Calculated properties

## In2AlP3 (indium aluminum phosphide) in P3m1, biaxially strained by -1% in the (11-20) plane
GLLB-SC results
computed E_g: 2.12 eV

## Cu-Sn compound CuSn4 in Ccce, biaxially strained by +1% in the (001) plane
DFT (LDA) results
computed E_g: 0.00 eV

## gallium nitride, nanosheet
revPBE+D3(BJ) results
computed E_g: 2.17 eV

## CoCuIn3 in P3m1
PET-OMat-S (machine-learned potential) results
lowest optical-branch frequency at the BZ center (negative for an imaginary mode): 93.37 cm^-1

## Ta-Os-Al compound TaOs2Al in Fm-3m, constrained to the VOs2Al lattice
DFT-PBEsol results
average distance from each atom to its closest neighbor: 2.590 Å
average distance from the Ta site to its 8 nearest neighbors: 2.590 Å

## MgY2Ge2 (magnesium yttrium germanide) in P4/mbm, biaxially strained by +3% in the (100) plane, cell otherwise fixed
DFT-PBEsol results
mean density of states in a window of roughly ±0.2 eV centred on E_F: 0.315 states/eV per atom
energy difference ΔE with respect to the unstrained lattice: 21.07 meV per atom
mean in-plane normal stress in the tension-positive convention: 4.918 GPa

## Ba-Eu-Au-Zn compound Ba5EuAu20Zn2 in Pmm2
PBE+U results
average volume per atom: 23.9 Å³ per atom

## Bi2GeSe2Te2, nanosheet
PET-OMat-S (machine-learned potential) results
lowest optical-branch frequency at the BZ center (negative for an imaginary mode): 21.86 cm^-1

## Cd2S3TeZn2 in P3m1
Stillinger-Weber (force field) results
average volume per atom: 24.2 Å³ per atom

## B2NbO12Ta2Tl3 in Amm2
PBE0 results
computed E_g: 3.75 eV

## wurtzite cadmium telluride, [0001]–[1-100] shear strain: +2.25%
PET-OMat-S (machine-learned potential) results
energy difference ΔE with respect to the unstrained lattice: 0.577 meV per atom
shear stress τ: 0.239 GPa

## YGaO3 (yttrium gallium oxide) in R3c
PBE+U results
computed minimum direct band gap: 3.550 eV

## Sc4GaN5 (scandium gallium nitride) in R-3m
MACE-MPA-0+D3(BJ) (machine-learned potential) results
G_H: 146.1 GPa
Hill Young's modulus E_H: 358.2 GPa
elastic constant C11: 433.6 GPa
elastic constant C12: 123.5 GPa
elastic constant C13: 99.83 GPa
elastic constant C33: 448.5 GPa

## KLiMn3Se6 (potassium lithium manganese selenide) in C2, pressure: 12 GPa
DFT-r2SCAN results
mean density of states in a window of roughly ±0.4 eV centred on E_F: 0.399 states/eV per atom
spin polarization P close to the Fermi level: -48.94 %
largest on-site spin moment: 3.147 Bohr magnetons

## AsGaInP in Pmm2
DFT-PBE results
remark: doubtful: the gap is so narrow that the bands may be crossed or inverted
computed E_g: 0.10 eV

## Al2PSb in P4/mmm, pressure: 1.5 GPa
DFT-PBEsol results
average volume per atom: 19.4 Å³ per atom